DFT results

[r²SCAN on HSE06 geometries] β-silicon nitride, interstitial N, charge 0, spin 1/2, about Cs symmetry, nucleus: N with 1 N at 1.31 Å and 2 Si at 1.68 to 1.83 Å, part of the defect and with the most spin (remark: in a test radical the isotropic part was over 25% off the all-electron value): ¹⁴N isotropic hyperfine coupling constant = 24.3 MHz, ¹⁴N anisotropic hyperfine constant b (A∥ = a + 2b) = 24.2 MHz
[DD-PBE0 on HSE06 geometries] gallium(III) nitride, B at the Ga position adjacent to interstitial N, charge +1, spin 1, about Cs symmetry, nucleus: N with 4 Ga at 1.89 to 1.94 Å, 2.77 Å from the atom with the most spin: ¹⁴N isotropic hyperfine coupling constant = 4.46 MHz, ¹⁴N anisotropic hyperfine constant b (A∥ = a + 2b) = 1.21 MHz, ¹⁴N nuclear quadrupole coupling constant = 0.47 MHz, net spin within the atom's Voronoi cell = 0.044 electrons